Simulation summary

[hybrid DFT (HSE06)] diamond cubic Si (Fd-3m), As on Si's site next to Zn on Si's site, in its lowest form at each charge: lowest principal value of the elastic dipole (positive if it expands the crystal) (charge 0) = -1.8 eV, middle principal value of the elastic dipole (positive if it expands the crystal) (charge 0) = 5.4 eV, highest principal value of the elastic dipole (positive if it expands the crystal) (charge 0) = 5.4 eV
[DFT (r2SCAN)] monoclinic ZrO2, point defect Pb_Zr, most stable configuration of each charge state (remark: not checked against measurements): lowest principal value of the elastic dipole (positive if it expands the crystal) (charge 0) = 3.3 eV, middle principal value of the elastic dipole (positive if it expands the crystal) (charge 0) = 5.8 eV, highest principal value of the elastic dipole (positive if it expands the crystal) (charge 0) = 6.6 eV
[DD-r²SCAN] β-Ga2O3 (C2/m), Li on Ga's site next to interstitial H, in its lowest form at each charge (remark: the supercell may bias an open shell's anisotropy; not checked against measurements): lowest principal value of the elastic dipole (positive if it expands the crystal) (charge 0) = -1.5 eV, middle principal value of the elastic dipole (positive if it expands the crystal) (charge 0) = 2.2 eV, highest principal value of the elastic dipole (positive if it expands the crystal) (charge 0) = 6.9 eV
[DFT (r2SCAN)] zinc-blende SiC, point defect Al_Si, most stable configuration of each charge state (remark: not checked against measurements): lowest principal value of the elastic dipole (positive if it expands the crystal) (charge 0) = 0.1 eV, middle principal value of the elastic dipole (positive if it expands the crystal) (charge 0) = 7.6 eV, highest principal value of the elastic dipole (positive if it expands the crystal) (charge 0) = 7.6 eV
[DFT (r2SCAN)] wurtzite ZnO (P63mc), F on O's site next to a vacancy of Zn, in its lowest form at each charge (remark: not checked against measurements): lowest principal value of the elastic dipole (positive if it expands the crystal) (charge -1, Fermi level at the valence band top) = 1.1 eV, middle principal value of the elastic dipole (positive if it expands the crystal) (charge -1, Fermi level at the valence band top) = 1.5 eV, highest principal value of the elastic dipole (positive if it expands the crystal) (charge -1, Fermi level at the valence band top) = 2.5 eV
[HSEsol] sapphire (Al2O3), F_O-Mg_Al associate, most stable configuration of each charge state (remark: the supercell may bias an open shell's anisotropy; not checked against measurements): lowest principal value of the elastic dipole (positive if it expands the crystal) (charge +1, Fermi level at the valence band top) = 4.7 eV, middle principal value of the elastic dipole (positive if it expands the crystal) (charge +1, Fermi level at the valence band top) = 9.4 eV, highest principal value of the elastic dipole (positive if it expands the crystal) (charge +1, Fermi level at the valence band top) = 13.8 eV
[DFT (r2SCAN)] m-HfO2, N_O-Li_i associate, most stable configuration of each charge state (remark: not checked against measurements): lowest principal value of the elastic dipole (positive if it expands the crystal) (charge 0) = -0.2 eV, middle principal value of the elastic dipole (positive if it expands the crystal) (charge 0) = 3.5 eV, highest principal value of the elastic dipole (positive if it expands the crystal) (charge 0) = 10.7 eV
[hybrid DFT (HSE06)] β-Si3N4 (P63/m, No. 176), point defect Zr_i, most stable configuration on the diffusion path (remark: the supercell may bias an open shell's anisotropy; not checked against measurements): lowest principal value of the elastic dipole (positive if it expands the crystal) (charge +2, Fermi level at the valence band top) = 3.9 eV, middle principal value of the elastic dipole (positive if it expands the crystal) (charge +2, Fermi level at the valence band top) = 10.1 eV, highest principal value of the elastic dipole (positive if it expands the crystal) (charge +2, Fermi level at the valence band top) = 10.1 eV
[DD-r²SCAN] wurtzite AlN, B_Al-V_N associate, most stable configuration of each charge state (remark: not checked against measurements): lowest principal value of the elastic dipole (positive if it expands the crystal) (charge 0) = -17.2 eV, middle principal value of the elastic dipole (positive if it expands the crystal) (charge 0) = -16.4 eV, highest principal value of the elastic dipole (positive if it expands the crystal) (charge 0) = -0.6 eV
[DFT (r2SCAN)] C (Fd-3m), Tc on C's site, in its lowest form at each charge: lowest principal value of the elastic dipole (positive if it expands the crystal) (charge 0) = 35.8 eV, middle principal value of the elastic dipole (positive if it expands the crystal) (charge 0) = 35.8 eV, highest principal value of the elastic dipole (positive if it expands the crystal) (charge 0) = 41.9 eV
[DD-r²SCAN] cubic GaP, V_Ga-H_i associate, most stable configuration of each charge state (remark: not checked against measurements): lowest principal value of the elastic dipole (positive if it expands the crystal) (charge -1, Fermi level at the valence band top) = -5.5 eV, middle principal value of the elastic dipole (positive if it expands the crystal) (charge -1, Fermi level at the valence band top) = -1.9 eV, highest principal value of the elastic dipole (positive if it expands the crystal) (charge -1, Fermi level at the valence band top) = 0.0 eV
[hybrid DFT (HSE06)] bixbyite In2O3 (Ia-3), Tc on In's site, in its lowest form at each charge (remark: the supercell may bias an open shell's anisotropy; not checked against measurements): lowest principal value of the elastic dipole (positive if it expands the crystal) (charge +2, Fermi level at the valence band top) = -4.5 eV, middle principal value of the elastic dipole (positive if it expands the crystal) (charge +2, Fermi level at the valence band top) = -4.2 eV, highest principal value of the elastic dipole (positive if it expands the crystal) (charge +2, Fermi level at the valence band top) = -3.7 eV
[DFT (r2SCAN)] alpha-GaN, point defect Al_Ga, most stable configuration of each charge state (remark: not checked against measurements): lowest principal value of the elastic dipole (positive if it expands the crystal) (charge 0) = -2.6 eV, middle principal value of the elastic dipole (positive if it expands the crystal) (charge 0) = -2.3 eV, highest principal value of the elastic dipole (positive if it expands the crystal) (charge 0) = -2.3 eV
[DD-r²SCAN] alpha-quartz SiO2, C_O-F_i associate, most stable configuration of each charge state (remark: not checked against measurements): lowest principal value of the elastic dipole (positive if it expands the crystal) (charge +1, Fermi level at the valence band top) = -0.4 eV, middle principal value of the elastic dipole (positive if it expands the crystal) (charge +1, Fermi level at the valence band top) = 3.5 eV, highest principal value of the elastic dipole (positive if it expands the crystal) (charge +1, Fermi level at the valence band top) = 5.1 eV
[hybrid DFT (HSE06)] sinoite (Si2N2O), point defect Al_Si, most stable configuration of each charge state (remark: not checked against measurements): lowest principal value of the elastic dipole (positive if it expands the crystal) (charge -1, Fermi level at the valence band top) = 5.6 eV, middle principal value of the elastic dipole (positive if it expands the crystal) (charge -1, Fermi level at the valence band top) = 8.1 eV, highest principal value of the elastic dipole (positive if it expands the crystal) (charge -1, Fermi level at the valence band top) = 9.9 eV
[HSEsol] monoclinic ZnGaInO4 (P2/m, No. 10), Si_Ga-V_In associate, chemically ordered cations, lowest-energy relaxed structure in each charge state (remark: not checked against measurements): lowest principal value of the elastic dipole (positive if it expands the crystal) (charge -2, Fermi level at the valence band top) = -6.2 eV, middle principal value of the elastic dipole (positive if it expands the crystal) (charge -2, Fermi level at the valence band top) = -5.1 eV, highest principal value of the elastic dipole (positive if it expands the crystal) (charge -2, Fermi level at the valence band top) = -0.9 eV